Simulation summary

## zinc blende GaSb (F-43m)
GGA-PBEsol results
Vickers hardness (empirical estimate): 4.641 GPa
longitudinal speed of sound in a polycrystal: 4.076 km/s
transverse speed of sound in a polycrystal: 2.350 km/s
elastic Debye temperature: 254.1 K
experiment: Knoop hardness 448 kgf/mm² (zincblende, 300 K), longitudinal speed of sound 4.26 km/s (298 K), transverse speed of sound 2.52 km/s, Debye temperature 269 K (cubic, 300 K)